Computed values

We ran LDA on Bi substituting for Te (Bi_Te) (next to 2 Sb and 1 Y) in K2YSbTe4 in P2/m, no. 10 (1 out of 16) and found that its net spin magnetisation per cell is 0.986 Bohr magnetons and its largest local spin magnetic moment μ_spin is 0.252 Bohr magnetons.
We ran HSE06+D3(BJ) on Sb substituting for Se (Sb_Se) (next to 3 Pt) in Sn3PtS6Se2 in P3m1, no. 156 (1 out of 6) (remark: doubtful: the moment doesn't fit the electron count, so bands are partly filled on this k-mesh) and found that its net spin magnetisation per cell is 0.500 Bohr magnetons and its largest local spin magnetic moment μ_spin is 0.069 Bohr magnetons.
We ran HSE06 on a neutral Ni vacancy (V_Ni) in Ca2PtNiN in P4/mmm, no. 123 (30-atom simulation cell) (remark: doubtful) and found that its net spin magnetisation per cell is 1.996 Bohr magnetons and its largest local spin magnetic moment μ_spin is 1.042 Bohr magnetons.
We ran r²SCAN+rVV10 on Sb substituting for W (Sb_W) in monoclinic NiWO4 (dopant: Sb, 12.5%) (remark: not the ground state) and found that its net spin magnetisation per cell is 17 Bohr magnetons and its largest local spin magnetic moment μ_spin is 1.745 Bohr magnetons.
We ran PBEsol on a neutral N vacancy (V_N) (4-fold site) in Li3H3N2 in Pm, no. 6 (32-atom simulation cell) (remark: doubtful) and found that its net spin magnetisation per cell is 0.333 Bohr magnetons and its largest local spin magnetic moment μ_spin is 0.012 Bohr magnetons.
We ran vdW-DF-cx on Bi substituting for Te in Li8N2Te in I41md (1 in 4) (remark: doubtful: the moment doesn't fit the electron count, so bands are partly filled on this k-mesh) and found that its net spin magnetisation per cell is 0.581 Bohr magnetons and its largest local spin magnetic moment μ_spin is 0.114 Bohr magnetons.
We ran DSH on As substituting for Se (site 2 of 4) in Hf2SnS2Se4 in P3m1 (1 in 16) (remark: doubtful) and found that its net spin magnetisation per cell is 0.000 Bohr magnetons and its largest local spin magnetic moment μ_spin is 0.000 Bohr magnetons.
We ran HLE17 on a neutral Mo vacancy (V_Mo) in RbLaMo2O8 in P4/nnc, no. 126 (24-atom simulation cell) and found that its net spin magnetisation per cell is 2 Bohr magnetons and its largest local spin magnetic moment μ_spin is 0.457 Bohr magnetons.
When Pb substituting for K (Pb_K) in RbKZnGe in Amm2, no. 38 (1 out of 8) is calculated with optPBE-vdW (remark: doubtful), the net spin magnetisation per cell is 0.499 Bohr magnetons and the largest local spin magnetic moment μ_spin is 0.087 Bohr magnetons.
We ran B3PW91 on Si substituting for As (Si_As) in Li4SrAs2 in R-3m, no. 166 (1 out of 14) (remark: doubtful) and found that its net spin magnetisation per cell is 1 Bohr magnetons and its largest local spin magnetic moment μ_spin is 0.130 Bohr magnetons.
When Mo substituting for vanadium (Mo_V) in NiVO4 in Imma, no. 74 (1 out of 6) is calculated with optPBE-vdW (remark: doubtful: the moment doesn't fit the electron count, so bands are partly filled on this k-mesh), the net spin magnetisation per cell is 6.202 Bohr magnetons and the largest local spin magnetic moment μ_spin is 0.929 Bohr magnetons.
We ran r2SCAN on Zr substituting for Ta in Ba3CoTa2O9 in P-3m1 (1 in 4) and found that its net spin magnetisation per cell is 7 Bohr magnetons and its largest local spin magnetic moment μ_spin is 2.926 Bohr magnetons.
When Hf substituting for Am (Hf_Am) in RbAmCO5 in P6_3/mmc, no. 194 (1 out of 6) is calculated with r2SCAN, the net spin magnetisation per cell is 19 Bohr magnetons and the largest local spin magnetic moment μ_spin is 3.395 Bohr magnetons.
When As substituting for S (As_S) (2-fold site) in SrB2S4 in R-3, no. 148 (1 out of 24) is calculated with r2SCAN, the net spin magnetisation per cell is 1.002 Bohr magnetons and the largest local spin magnetic moment μ_spin is 0.315 Bohr magnetons.
We ran r2SCAN on a neutral Ag vacancy (V_Ag) in Rb2AgCoCl6 in Fm-3m, no. 225 (40-atom simulation cell) (remark: doubtful: the moment doesn't fit the electron count, so bands are partly filled on this k-mesh) and found that its net spin magnetisation per cell is 12.72 Bohr magnetons and its largest local spin magnetic moment μ_spin is 2.815 Bohr magnetons.
When Cd substituting for Ga (Cd_Ga) in ScZnGaO4 in Imma, no. 74 (1 out of 4) is calculated with LDA (remark: doubtful), the net spin magnetisation per cell is 0.440 Bohr magnetons and the largest local spin magnetic moment μ_spin is 0.060 Bohr magnetons.
When As substituting for Se in Sb2SeTe2 in Pnma (1 in 8) is calculated with LDA (remark: doubtful), the net spin magnetisation per cell is 0.484 Bohr magnetons and the largest local spin magnetic moment μ_spin is 0.099 Bohr magnetons.
We ran r²SCAN+D3(BJ) on a neutral Ca vacancy (V_Ca) (12-fold site) in Li4Ca3Si2N6 in C2/m, no. 12 (30-atom simulation cell) and found that its net spin magnetisation per cell is 2 Bohr magnetons and its largest local spin magnetic moment μ_spin is 0.192 Bohr magnetons.
When Co substituting for Bi (Co_Bi) in Bi2Se3O10 in C2/c, no. 15 (1 out of 4) is calculated with r2SCAN, the net spin magnetisation per cell is 4 Bohr magnetons and the largest local spin magnetic moment μ_spin is 2.951 Bohr magnetons.
We ran LDA on a neutral Al-on-Sb antisite (site 1 of 4) in Ga4AlAsSb4 in Imm2 (30-atom cell) (remark: doubtful) and found that its net spin magnetisation per cell is 0.000 Bohr magnetons.
We ran r2SCAN on Cl substituting for Se (Cl_Se) (next to 1 Mg and 3 Zn) in Mg3Cd2ZnSe6 in P3m1, no. 156 (1 out of 24) (remark: doubtful: the moment doesn't fit the electron count, so bands are partly filled on this k-mesh) and found that its net spin magnetisation per cell is 0.556 Bohr magnetons and its largest local spin magnetic moment μ_spin is 0.043 Bohr magnetons.
We ran r²SCAN+rVV10 on neutral Mn on the Ni site (Mn_Ni) in MnNiF6 in R-3, no. 148 (32-atom simulation cell) and found that its net spin magnetisation per cell is 23 Bohr magnetons and its largest local spin magnetic moment μ_spin is 3.952 Bohr magnetons.
We ran TPSS on Cd substituting for Tl (Cd_Tl) in TlO4Br in Pnma, no. 62 (1 out of 4) (remark: doubtful) and found that its net spin magnetisation per cell is 0.333 Bohr magnetons and its largest local spin magnetic moment μ_spin is 0.061 Bohr magnetons.
We ran TASK on P substituting for S (P_S) in LiLuS2 in R-3m, no. 166 (1 out of 14) and found that its net spin magnetisation per cell is 0.997 Bohr magnetons and its largest local spin magnetic moment μ_spin is 0.333 Bohr magnetons.